SrOs2O6 [P-31m] was studied in LDA (remark: without LO-TO splitting), where its maximum zone-center phonon frequency (no LO-TO splitting) equals 680 cm⁻¹.
Within HSE06, In3Zn2Sn [P4/mmm] (on the lattice of Mg3Zn2Sn) is found to have an electronic DOS in a window of about ±0.2 eV centered on the Fermi energy of 0.340 states/eV per atom.